{"formula": "In-Ga-O in the amorphous phase (In:Ga at. ratio 3:1)", "case": "In atom (bonded to 5 O at 2.04 to 2.30 Å), defect-free, quenched sample 8", "xc": "HSE06 on r²SCAN geometries", "remark": "such values missed their lab check, which had only other elements; a learned potential made the glass", "nuclear quadrupole interaction constant C_Q(¹¹⁵In) [MHz]": -338}
{"formula": "zinc-blende GaAs", "sg": "F-43m", "case": "Ga on As's site next to Ga on As's site, charge -1, spin 1/2, about C1 symmetry, nucleus: Ga with 4 Ga at 2.37 to 2.53 Å, part of the defect, 3.59 Å from the atom with the most spin", "xc": "DD-PBE0 on HSE06 geometries", "remark": "sensitive to the k-mesh; rough, as it's sensitive to the k-mesh; the isotropic part lacks core polarization", "⁶⁹Ga isotropic hyperfine coupling [MHz]": 0.51, "b(⁶⁹Ga) (axial hf term, A∥ = a + 2b) [MHz]": 6.92}
{"formula": "buckled-dimer Si0.5Ge0.5(100)p(2×2) surface without adsorbates", "case": "Cl atom (bonded to Si, and to Si of the surface) of intact adsorbed SiMe3Cl, coverage 0.82 per nm²", "xc": "r²SCAN ΔSCF on r²SCAN+rVV10 geometries", "remark": "its lab check passed, but had no case like this; one random arrangement of the alloy; at best metastable, as a reacted form is lower", "Cl 2p3/2 core ionization energy (relative to the vacuum level of the surface with no adsorbate, calibrated using one experimental peak) [eV]": 205.22}
{"formula": "bond scission SiH2I2* → SiHI2* + H* on Ni/Si-terminated NiSi(111) bearing 1.9 coadsorbed dimethylaminopropoxide (dmap) per nm²", "case": "1.54 nm² cell, dmap: 1-dimethylamino-2-propoxide", "xc": "rev-vdW-DF2", "remark": "the layer has a lower arrangement that the search missed", "r(Si···H) of the scissile bond in the transition structure [Å]": 1.97, "magnitude of the TS imaginary frequency with the slab atoms held fixed [cm⁻¹]": 290, "net Bader charge on the adsorbate in the activated complex [e]": -0.37, "zero-point energy contribution to the forward activation barrier [eV]": -0.06}
{"formula": "bilayer of GaSe-type Ga2SeTe (Te-Ga-Ga-Se from the bottom) on ZrSe2 in AbC CbbC stacking", "case": "sites lettered from the bottom, anions in capitals, strained to a common lattice", "xc": "optB86b-vdW", "remark": "not checked against measurements; rough, as the gap is nearly or fully closed", "out-of-plane potential difference (top minus bottom, in vacuum) [mV]": 38.7}
{"formula": "Ge(100)-2×1 saturated with one OH and one H per dimer (OH groups aligned on one side of the row)", "case": "band of the C-H stretch of CH2 bonded to C and N (the higher in wavenumber of 2 such; one mode per cell) at the reacting site after the step O-H* + Hf(NEtMe)4 → O-Hf(NEtMe)3* + HNEtMe, 1.3 nm² cell", "xc": "r²SCAN+rVV10", "remark": "not checked against measurements; the product may have lower forms", "infrared intensity I⊥ (per cell, field perpendicular to the surface plane) [km/mol]": 2.4}
{"formula": "reaction Si3H8* → SiH3SiH2* + SiH3* on Si-terminated PtSi(011) (axes b < a < c) precovered with 15.8 Si per nm²", "case": "1.58 nm² cell", "xc": "harmonic transition-state theory on optB88-vdW//rev-vdW-DF2", "remark": "the same calculation in rev-vdW-DF2 missed its lab check on clean surfaces' barriers; the surface itself rearranges; the layer rearranges into a lower form than its reference; the search may have missed a lower arrangement of the layer", "log10 of the site-normalized backward rate constant in s⁻¹ at unit coverages, 300 °C": -11.2}
{"formula": "In-Zn-O in the amorphous phase (In:Zn at. ratio 2:1)", "case": "O atom (bonded to 1 In and 2 Zn; to 2 In and 2 Zn without the defect; 2.26 Å from the defect) at interstitial H (charge -1; as a hydroxyl; nearest metals Zn at 2.3 Å, In at 2.5 Å, In at 2.7 Å, In at 2.8 Å and In at 2.9 Å)", "xc": "LAK on r²SCAN geometries", "remark": "such values missed their lab check; a learned potential made the glass; it may ionize in a larger cell; metals trap two of the electrons, and in HSE06 such forms are almost never as stable as charge +1", "¹⁷O quadrupole coupling C_Q (eQV_zz/h) [MHz]": 4.08}
{"formula": "amorphous phase of Al2SiO5", "case": "reaction Si-O + HCl → Si-Cl + H-O of one molecule with one Si-O bond, at one 1.6 Å bond picked for a low transition state, with the attacked Si bonded to 4 O, and the leaving O to 1 Si and 1 Al at an angle of 115° to the bond", "xc": "rev-vdW-DF2 on r²SCAN+rVV10 geometries", "remark": "the same calculation in r2SCAN+rVV10 missed its lab check on reaction energies; a learned potential made the glass; other bonds change too; the search is unsure in glasses with a metal; the molecule falls apart with no barrier; the attacked bond doesn't fully break", "energy change on reaction, starting from the free gas and the gas-free glass (negative when favoured) [eV]": 0.48}
{"formula": "pristine Pd(111)", "case": "reacted SiH2I2 (split into SiH (on Pd), H (on Pd) and 2 × I (on Pd)), coverage 0.95 per nm²", "xc": "r²SCAN on r²SCAN+rVV10 geometries", "remark": "other products may be lower", "adsorbate-modified work function [eV]": 4.84}
{"formula": "monoclinic HfO2", "sg": "P21/c", "case": "C on O's site next to Sn on Hf's site, charge +1, spin 1/2, on the O site with 3 Hf at a mean 2.08 Å, about C1 symmetry, nucleus: C with 1 O at 1.41 Å, 1 Sn at 2.14 Å and 2 Hf at 2.31 to 2.33 Å, part of the defect and with the most spin", "xc": "PBEsol on HSE06 geometries", "remark": "this charge is never the stable one", "¹³C Fermi contact term a [MHz]": 77.8, "dipolar part of the ¹³C hyperfine interaction, (A∥ − A_iso)/2 [MHz]": 57.8, "integrated spin magnetization in the atom's Voronoi volume [electrons]": 0.631}
{"formula": "BHF2* dissociation to BF2* + H* at the (111) surface of platinum", "xc": "harmonic transition-state theory on optB88-vdW//rev-vdW-DF2", "remark": "the same calculation in rev-vdW-DF2 missed its lab check on barriers; no saddle was found on the path", "log10 of the rate constant of the forward reaction in s⁻¹ at 200 °C": 13.0, "log10 of the rate constant of the forward reaction in s⁻¹ at 300 °C": 13.1, "log10 of the rate constant of the forward reaction in s⁻¹ at 400 °C": 13.1, "log10 of the site-normalized backward rate constant in s⁻¹ at unit coverages, 300 °C": 3.9, "log10 of the reaction probability per incident gas molecule at 300 °C": -0.5}
{"formula": "α-quartz silica", "case": "Zr_Si-Zr_Si associate, charge -1, spin 1/2, about C1 symmetry, nucleus: O with 1 Si at 1.58 Å and 1 Zr at 1.97 Å, 3.69 Å from the atom with the most spin", "xc": "HSE06", "remark": "a lower, rearranged state exists", "¹⁷O HFC principal value Aii (lowest in magnitude) [MHz]": -15.5, "oxygen-17 hyperfine interaction tensor eigenvalue with the middle absolute value [MHz]": -16.6, "¹⁷O HFC principal value Aii (greatest in magnitude) [MHz]": -26.2, "core spin-polarisation contribution to A_iso(¹⁷O) [MHz]": 1.97}
{"formula": "bare W(110)", "case": "C atom (bonded to N and 2 C, and to W of the surface; C-N 1.41 Å, C-C 1.42 to 1.45 Å, C-surface W 2.20 Å) of intact adsorbed benzotriazole, coverage 0.88 per nm²", "xc": "RPBE ΔSCF on r²SCAN+rVV10 geometries", "remark": "its lab check passed, but had no case like this", "C 1s core-level binding energy relative to EF (calibrated against one experimental peak) [eV]": 285.41}
{"formula": "theta-alumina", "case": "Hf_Al-Si_Al associate, charge -1, spin 1/2, on the Al site with 4 O at a mean 1.77 Å and the Al site with 6 O at a mean 1.93 Å, about Cs symmetry, nucleus: Al with 6 O at 1.82 to 2.03 Å, 4.59 Å from the atom with the most spin", "xc": "DD-PBE0 on HSE06 geometries", "²⁷Al quadrupolar coupling constant [MHz]": -5.79, "integrated spin magnetization in the atom's Voronoi volume [electrons]": 0.009}
{"formula": "cubic yttrium oxide", "sg": "No. 206", "case": "interstitial La diffusion, path: the lowest for long-range travel, charge +3", "xc": "PBEsol", "remark": "not checked against measurements", "migration energy ΔEm [eV]": 1.83, "activation volume for migration (positive when the barrier increases with pressure) [Å³]": 6.7, "dE_m/dε for in-plane biaxial strain, (001) plane (ε > 0 in tension, min. over orientations) [meV/%]": -184, "strain derivative of the migration barrier for biaxial strain in the (001) plane (tensile positive), maximum over orientations [meV/%]": 9, "(∂Em/∂ε)_min over orientations, uniaxial stress along [110], tension positive [meV/%]": -94, "maximum strain derivative of the migration barrier over orientations, uniaxial stress along [110] (tensile strain positive) [meV/%]": 26}
{"formula": "the reactant complex of the gas-phase reaction Ru(C2H5)Cp(CO)2 + Si(OH)(OSiH3)3 → Ru(OSi(OSiH3)3)Cp(CO)2 + C2H6", "case": "singlet; second reactant: a molecular model of a lone silanol; surface modeled: silica", "xc": "ωB97X-D3(BJ)", "d(H–C) for the bond formed by the reaction [Å]": 2.57, "Mayer bond order of the H–C bond formed in the reaction": 0.00}
{"formula": "dissociation of adsorbed CH3CH(CH3)NCHCH into adsorbed CH3CH(CH3)N and C2H2 on the Al-terminated Ni2Al3(10-11) surface", "xc": "harmonic transition-state theory on rev-vdW-DF2", "remark": "this method missed its lab check on barriers", "log10 of the rate constant of the forward reaction in s⁻¹ at 200 °C": 0.1, "log10 of the rate constant of the forward reaction in s⁻¹ at 300 °C": 2.4, "log10 of the rate constant of the forward reaction in s⁻¹ at 400 °C": 3.9, "log10 of the site-normalized backward rate constant in s⁻¹ at unit coverages, 300 °C": -3.1}
{"formula": "gas-phase ligand exchange Ir(acac)3 + AlH3 → IrH(acac)2 + AlH2(acac)", "case": "acac: acetylacetonate", "xc": "PW6B95-D3(BJ)//ωB97X-D3(BJ)", "remark": "not checked against measurements", "ΔH_rxn at 298 K [kJ mol⁻¹]": -190.2}
{"formula": "Al(N(CH3)2) adsorbed on Al/Rh-terminated RhAl(110) precovered with 4.0 Cl per nm²", "case": "1.01 nm² cell", "xc": "r²SCAN+rVV10//rev-vdW-DF2", "remark": "the same calculation in rev-vdW-DF2 missed its lab check on clean surfaces", "formation energy relative to Al(s), CH4(g), NH3(g) and H2(g) [eV]": 0.23, "coverage-induced change in adsorption energy from the clean surface (positive if weaker) [eV]": 0.16}
{"formula": "amorphous In-Zn oxide (In:Zn = 5:1)", "case": "H atom (neighbours In at 1.81 Å (which has 4 O), In at 2.00 Å (5 O); nearest O at 2.56 and 2.73 Å) at an O vacancy with one H 2.8 Å away (charge -1; as H on metal; the missing O was bonded to 2 In and 1 Zn; the metals nearest to the vacant site are In at 1.8 Å, Zn at 1.9 Å, In at 2.5 Å, Zn at 2.7 Å and In at 3.6 Å)", "xc": "LAK on r²SCAN geometries", "remark": "such values missed their lab check, which had only other elements; a learned potential made the glass; it may ionize in a larger cell; metals trap two of the electrons, and in HSE06 such forms are almost never as stable as charge +1", "²H QCC (C_Q) [MHz]": 0.076, "electric-field-gradient (EFG) asymmetry η": 0.05}
{"formula": "In-Ga-O in the amorphous phase (In:Ga at. ratio 1:5)", "case": "Ga atom (bonded to 5 O; to 4 O without the defect; 2.41 Å from the defect) at interstitial H (charge +1; as a hydroxyl; nearest metals Ga at 2.4 Å, Ga at 2.6 Å, Ga at 2.7 Å, In at 2.8 Å and In at 2.9 Å)", "xc": "r2SCAN", "remark": "not checked against measurements; a learned potential made the glass; without the cell's charged background, about 0.2 eV higher per unit of positive charge; with the core hole its sign may differ", "initial-state ΔBE(Ga 1s) vs. the Ga mean in the defect-free film [eV]": -0.05, "change in the atom's initial-state Ga 1s binding energy on introducing the defect [eV]": 0.17}
{"formula": "Ge substituting for the Ga of a Ga dangling bond with three N back-bonds near the interface of Si3N4 on the polar faces of Al0.25Ga0.75N", "case": "0.6 Å into the Al0.25Ga0.75N from interface 1, the metal face, (0001), of Al0.25Ga0.75N against Si3N4", "xc": "HSE06", "remark": "one site in one model; this method missed its lab check", "one third of the trace of the 29Si hyperfine tensor A, atom with the most spin, charge state -1 [MHz]": -1380.6}
{"formula": "Mg at the Σ13 (431)[-111] symmetric tilt grain boundary in fcc Cu", "case": "one solute atom per 0.98 nm²", "xc": "RPBE", "remark": "only its sign in r2SCAN was checked against measurements", "Δ(2γ_int) per solute atom in the Rice-Wang model, solute at its most stable site on either fracture surface (negative = embrittling) [eV]": 0.12}